Ti7In4 (No. 166), under uniaxial strain of -0.5% in the [0001] direction by PBEsol => electronic density of states near the Fermi level (within about 0.4 eV) 1.353 states/eV per atom, E_strained − E_unstrained 0.320 meV/atom, tension-positive uniaxial stress -1.031 GPa